{"compound": "clean W(110) surface", "system": "full inhibitor layer of CF3COOH (bound by CF3COOH → C2OF3* + O* + ½ H2), 1.48 nm² surface unit cell, packing density 3.4 molecules/nm²", "method": "RPBE//r2SCAN+rVV10", "remark": "r2SCAN+rVV10 missed its lab check on layers' densities and losses; the first product reacted further", "reaction energy per molecule, averaged over the layer [eV]": -2.24, "reaction energy of putting back the most weakly held molecule [eV]": -1.54}
{"compound": "clean a-Al2O3 surface", "system": "full inhibitor layer of aniline (bound by aniline → C6H6N* + H*), 1.11 nm² surface unit cell, packing density 2.7 molecules/nm²", "method": "ωB97M-V//r2SCAN+rVV10", "remark": "r2SCAN+rVV10 missed its lab check on layers' densities and losses; one patch of a glass that a learned potential made", "reaction energy per molecule, averaged over the layer [eV]": -1.56, "reaction energy of putting back the most weakly held molecule [eV]": -1.28}
{"compound": "clean Cu(111) surface", "system": "full inhibitor layer of trichloro(propyl)silane (bound by Si(nPr)Cl3 → SiC3H7Cl2* + Cl*), 1.48 nm² surface unit cell, packing density 2.0 molecules/nm²", "method": "optB88-vdW//r2SCAN+rVV10", "remark": "r2SCAN+rVV10 missed its lab check on layers' densities and losses", "reaction energy per molecule, averaged over the layer [eV]": -1.20, "reaction energy of putting back the most weakly held molecule [eV]": -1.27}
{"compound": "amorphous SiO2 film surface with an areal OH density of 4.1/nm²", "system": "full inhibitor layer of 1,2-ethanedithiol (bound by ethanedithiol → C2H5S2* + H*, opening a bond of the surface), 1.45 nm² surface unit cell, packing density 3.4 molecules/nm²", "method": "HSE06-D3(BJ)//r2SCAN+rVV10", "remark": "r2SCAN+rVV10 missed its lab check on layers' densities and losses; one patch of a glass that a learned potential made; sensitive to the site; the slab has a lower form; this layer may not form", "reaction energy per molecule, averaged over the layer [eV]": -0.56, "reaction energy of putting back the most weakly held molecule [eV]": -0.49}
{"compound": "clean Ru(0001) surface", "system": "full inhibitor layer of benzotriazole (bound by benzotriazole → C6H5N3*), 1.57 nm² surface unit cell, packing density 1.9 molecules/nm²", "method": "optB88-vdW//r2SCAN+rVV10", "remark": "r2SCAN+rVV10 missed its lab check on layers' densities and losses", "reaction energy per molecule, averaged over the layer [eV]": -3.47, "reaction energy of putting back the most weakly held molecule [eV]": -2.95}
{"compound": "bare Mo(110)", "system": "full inhibitor layer of diethyl sulfide (bound by Et2S → C2H5S* + C2H5*), 1.54 nm² cell, 2.6 molecules per nm²", "method": "RPBE//r2SCAN+rVV10", "remark": "r2SCAN+rVV10 missed its lab check on layers' densities and losses", "reaction energy per molecule, averaged over the layer [eV]": -1.60, "reaction energy of putting back the most weakly held molecule [eV]": -1.07}